DFT results

| compound | symmetry | case | theory | remark | result |
|---|---|---|---|---|---|
| ordered Sc2Se1.5Te1.5 | - | neutral selenium on the tellurium site (3-fold site) in a sheet, supercell of 20 atoms | HSE06 | - | calculated largest spacing between adjacent energy levels near the Fermi level 1.619 eV; calculated occupied-unoccupied gap 1.619 eV |
| Td-tungsten ditelluride | - | two-dimensional crystal, number of layers: 3 | PBE+D3(BJ) | - | N(E) within ~0.2 eV of EF 0.205 states/eV per atom |
| PbSn3O4 | Amm2 | - | SevenNet-0+D3(BJ) (machine-learned potential) | - | volume 18 Å3/atom |
| lithium iron(III) oxide(001) surface | No. 141 | t_film = 8.1 Å | PBEsol | - | magnetic moment 0.9 μB per atom |
| HfSn3C4 | P-43m | neutral Sn vacancy, 32-atom cell | PBE | - | net μ_spin per cell 2.028 μB; maximum spin magnetic moment on a single atom 0.132 μB |
| Cs3SrPb2Cl9 | P-3m1 | - | PBE0 | - | calculated band gap 5.0 eV |
| ordered Ga0.5Al0.5Bi(11-20) surface | No. 156 | t_film = 6.7 Å | RPBE | - | calculated lowest direct band-gap energy E_dir 0.612 eV |
| scandium aluminum tantalum oxide (ScAlTa2O8) | No. 44 | niobium-for-tantalum substitution (site 2 of 2), 1-in-6 replacement | PBEsol | - | unit-cell edge length a 6.593 Å; b lattice parameter 6.619 Å; lattice constant c 6.094 Å; average nearest-neighbor distance at the 6-coordinate dopant site 1.991 Å; relative variation of the volume per atom -0.122 % |
| CrPSe4 | No. 12 | two-dimensional crystal, 1 ML | rev-vdW-DF2 | - | magnetic moment 0.5 μB per atom |
| bct Sn | I4/mmm | (001) surface, 10.5 Å film | PBE+SOC | doubtful | N(E) within ~0.2 eV of EF 0.590 states/eV per atom |
| NiRuGeSi | No. 4 | - | PET-OMat-S (machine-learned potential) | - | incompressibility 177 GPa |
| Al6As2PSb3 | No. 8 | - | PBEsol | - | average electron effective mass 0.10 m_0 |
| Nb3TaC2N2 | No. 6 | boron-for-carbon substitution (next to 4 Nb and 2 Ta), 25% B doping | PBEsol | - | unit-cell edge length a 5.194 Å; b lattice parameter 2.987 Å; lattice constant c 5.721 Å; average nearest-neighbor distance at the 6-coordinate dopant site 2.260 Å; relative variation of the volume per atom 1.366 % |
| InScSiGeO7 | No. 1 | - | WC | - | ΔE_mix vs. C2 ScInGe2O7 and C2 ScInSi2O7 6.469 meV/atom |
| ordered Ge1.5Si1.5N4 | No. 174 | carbon-for-nitrogen substitution (next to 1 Ge and 2 Si), 1-in-24 replacement | revPBE | - | net μ_spin per cell 1 μB; maximum spin magnetic moment on a single atom 0.732 μB |
| rubidium lutetium selenide (RbLuSe2) | No. 166 | (11-20)-oriented surface, t_film = 6.2 Å | PBE | - | calculated lowest direct band-gap energy E_dir 1.550 eV |